Crystal  Method  Remark  Eth (thermochemical, 0 K) [eV]
the gas-phase ion-pair formation e⁻ + SiMe3(nPr) → SiMe3⁺ + nPr⁻ + e⁻  r²SCAN-D4//ωB97X-D3(BJ)  not checked against measurements  9.94
gas-phase ion-pair formation e⁻ + CuCl(SMe2) → CuCl⁻ + Me2S⁺ + e⁻  ωB97M-V//ωB97X-D3(BJ)  not checked against measurements  8.99